Within LDA, Al2NP in P3m1 (shear strain of +6.75% between the [0001] and [1-100] directions) is found to have a lowest optical phonon at the zone centre (negative if imaginary) of 146.6 cm⁻¹.